| crystal | space group | system | theory | remark | result |
|---|---|---|---|---|---|
| tetragonal Hf1 O8 Ti1 Zr2 | P-42m | N on the O site (NO) (3-fold site), 12.5% N substitution | DFT-r2SCAN | - | calculated highest occupied to lowest unoccupied eigenvalue gap 1.736 eV |
| rhombohedral ordered Ge0.7Si0.3 | R3m | neutral vacant Ge site (VGe) (site 1 of 7), 40-atom supercell | GFN1-xTB (tight binding) | - | calculated highest occupied to lowest unoccupied eigenvalue gap 0.000 eV |
| rhombohedral Bi2 I1 Te1 | R-3m | As on the Te site (AsTe), 1 out of 8 | PBE+D3(BJ) | - | calculated highest occupied to lowest unoccupied eigenvalue gap 0.000 eV |
| hexagonal S1 Se1 W1 | P-6m2 | Cl on the Se site (ClSe) (site 1 of 2), 25% Cl substitution | PBE0 | - | calculated highest occupied to lowest unoccupied eigenvalue gap 0.000 eV |
| Pb2SSe | R-3m | neutral Se-on-S antisite, 28-atom cell | DFT-PBEsol | - | calculated highest occupied to lowest unoccupied eigenvalue gap 0.144 eV |
| tetragonal ordered In0.5Al0.5P | I-4m2 | Fe on the Al site (FeAl), 1 out of 8 | DFT (LDA) | doubtful: the moment doesn't fit the electron count, so bands are partly filled on this k-mesh | calculated highest occupied to lowest unoccupied eigenvalue gap 0.000 eV |
| monoclinic ordered Sn0.625Si0.375 | Cm | C on the Sn site (CSn) (site 5 of 5), 5% C substitution | DFT-r2SCAN | - | calculated highest occupied to lowest unoccupied eigenvalue gap 0.000 eV |
| rhombohedral Li3 S3 Sb1 | R-3 | Si on the Sb site (SiSb), 1 out of 4 | PBE0@PBE | - | calculated highest occupied to lowest unoccupied eigenvalue gap 2.035 eV; net magnetic moment of the simulation cell (spin only) 1 Bohr magnetons; largest on-site spin moment 0.246 Bohr magnetons |
| trigonal Al2 N1 P1 | P3m1 | Si on the P site (SiP), 1 out of 9 | SCAN | doubtful: the moment doesn't fit the electron count, so bands are partly filled on this k-mesh | calculated highest occupied to lowest unoccupied eigenvalue gap 0.000 eV |
| Si-III | - | substitutional H (HSi), 1 out of 32 | SCAN | - | calculated highest occupied to lowest unoccupied eigenvalue gap 0.000 eV |
| HfZr2S2Se4 | P3m1 | Bi substituting for Se (site 3 of 4), 1 in 16 | revTPSS | - | calculated highest occupied to lowest unoccupied eigenvalue gap 0.000 eV |
| hexagonal Ga1 In1 S1 Se1 | P-6m2 | Pb on the Ga site (PbGa), 12.5% Pb substitution | rVV10 | doubtful: the moment doesn't fit the electron count, so bands are partly filled on this k-mesh | calculated highest occupied to lowest unoccupied eigenvalue gap 0.000 eV |